DFT results

According to r2SCAN+D3(BJ)-ATM, VSc3O4Br4 [Fmm2, no. 42] (P = 3 GPa) has a volume of 18 Å³/atom.